We ran HSE06 on r2SCAN geometries on an In atom (bonded to 5 O at 2.05 to 2.25 Å) (the higher in coupling of 2 such) in amorphous In-Ga-Zn oxide (In:Ga:Zn = 4:2:3) (defect-free, quenched sample 6) (remark: such values missed their lab check, which had only other elements; a learned potential made the glass) and found that its quadrupole coupling C_Q of ¹¹⁵In is 219 MHz. We ran PBEsol (partly with r2SCAN force constants) + T-matrix and Boltzmann transport on copper substituting for silicon in zinc-blende CSi (neutral charge state, spin moment 3 μ_B, defect density 1×10²⁰ cm⁻³) (remark: the same calculation in r2SCAN missed its lab check; leaves out scattering by the defect's spin or reorientation; from a small supercell, whose images affect the defect strongly) and found that its mean phonon-defect scattering rate (2 THz) is 0.29 ns⁻¹, its mean phonon-defect scattering rate (3 THz) is 2.5 ns⁻¹, its mean phonon-defect scattering rate (4 THz) is 26 ns⁻¹, its mean phonon-defect scattering rate (6 THz) is 130 ns⁻¹, its mean phonon-defect scattering rate (8 THz) is 79 ns⁻¹ and its mean phonon-defect scattering rate (12 THz) is 110 ns⁻¹. When O⁺ fragment ion production via e⁻ + WOS₂ → WS₂ + O⁺ + 2e⁻ in the gas phase is calculated with r2SCAN-D4//ωB97X-D3(BJ) (remark: not checked against measurements; a ground state's spin is unsure), the thermochemical threshold energy at 0 K is 20.33 eV. When the gas-phase reaction Sn(GeH3)Cl3 → SnCl3 + GeH3 is calculated with a collision-limit estimate on ωB97M-V//PBE0-D3(BJ) (remark: not checked against measurements), the log10 of an upper bound on the high-pressure rate constant in s⁻¹ (200 °C) is -9.5, the log10 of an upper bound on the high-pressure rate constant in s⁻¹ (300 °C) is -4.6 and the log10 of an upper bound on the high-pressure rate constant in s⁻¹ (400 °C) is -1.2. When a 3-layer stack of BN in Ab Bc Ab stacking (anion positions in capital letters, lowest atomic plane first) is calculated with DFT (LDA) (remark: not checked against measurements), the lattice constant (fixed at the lone layer's) is 2.489 Å, the electrostatic potential step (vacuum above minus below) is 0.0 mV and the out-of-plane 2D polarization (positive upward) is 0.000 pC/m. We ran ωB97M-V//ωB97X-D3(BJ) on the gas-phase dissociation LaCp⁻ → La + Cp⁻ (remark: not checked against measurements; an atom's spin-orbit lowering may be too small) and found that its dissociation energy at 0 K is 2.86 eV. We ran r2SCAN with semicore states on a Zn atom (bonded to 4 O at 1.88 to 1.99 Å) in amorphous Ga-Zn oxide (Ga:Zn = 1:2) (defect-free, quenched sample 2) (remark: such values missed their lab check; a learned potential made the glass) and found that its quadrupole coupling C_Q of ⁶⁷Zn is 27.5 MHz. We ran ωB97M-V//ωB97X-D3(BJ) on the dissociation of AlF₂Cl⁻ into AlF₂⁻ and Cl in the gas phase (remark: not checked against measurements) and found that its dissociation energy at 0 K is 3.95 eV. When an isolated neutral Li–Pt atom pair (lowest electronic state found, unrestricted calculation) is calculated with scalar-relativistic r2SCAN, the expectation value of S² (0.4 Å apart) is 0.75, the expectation value of S² (0.45 Å apart) is 0.75, the expectation value of S² (0.5 Å apart) is 0.75, the expectation value of S² (0.6 Å apart) is 0.75, the expectation value of S² (0.7 Å apart) is 0.75 and the expectation value of S² (0.8 Å apart) is 0.75. We ran B2GP-PLYP-D3(BJ)//ωB97X-D3(BJ) on the gas-phase dissociation Si(OH)(OtBu)2 → Si(OH)(OtBu) + OtBu (remark: not checked against measurements) and found that its bond dissociation energy at 0 K is 3.01 eV. When a Ga atom (neighbours O at 1.86, 1.87, 1.94, 1.95 and 2.21 Å; nearest metal Ga at 2.73 Å; 2.01 Å from the defect) at an O vacancy holding one H (charge 0; as H on metal; the missing O was bonded to 2 Ga and 1 Zn; nearest metals Ga at 1.9 Å, Ga at 2.0 Å, Zn at 2.1 Å, Ga at 2.6 Å and Zn at 3.1 Å) in gallium zinc oxide (amorphous, 2 Ga per 1 Zn) is calculated with DFT (r2SCAN) (remark: a learned potential made the glass; this form is never the stable one in HSE06), the net s spin on the atom (in its PAW sphere) is 0.005 electrons, the net p spin on the atom (in its PAW sphere) is 0.004 electrons and the net d spin on the atom (in its PAW sphere) is 0.002 electrons. When the gas-phase reaction MoOF4 + Si(OSiH3)3 → MoOF3 + SiF(OSiH3)3 (second reactant: a molecular model of an E′ centre, which is a threefold Si with an unpaired electron; surface modeled: silica) is calculated with ωB97M-V//ωB97X-D3(BJ) (remark: not checked against measurements), the reaction enthalpy at 298 K is -276.8 kJ/mol, the Gibbs energy of reaction at 100 °C and 1 bar is -279.9 kJ/mol, the Gibbs energy of reaction at 200 °C and 1 bar is -280.9 kJ/mol, the Gibbs energy of reaction at 300 °C and 1 bar is -281.9 kJ/mol and the Gibbs energy of reaction at 400 °C and 1 bar is -283.0 kJ/mol.